(100) silicon substrate, originally bare with buckled dimers in a p(2×2) pattern, that has taken up 1.7 × 10¹⁴ HBr/cm², recoil ejection of Br from the surface, outermost Br coordinated to 1 Si of the surface, one run after a 5.03 eV kick straight out along the normal, lateral cell area 1.18 nm², 0 K | r²SCAN molecular dynamics | peak retarding force on the recoiling bromine atom 2.27 eV/Å | vertical distance risen by Br at the point of strongest force 0.75 Å | outgoing angle θ_out measured from the normal as the Br gets clear of the surface 18 degrees | kinetic energy of the outgoing bromine atom transverse to the surface normal as it comes free 0.08 eV | kinetic energy of the substrate when Br clears the surface 0.26 eV | largest displacement of any substrate atom when the bromine atom breaks free of the surface 0.53 Å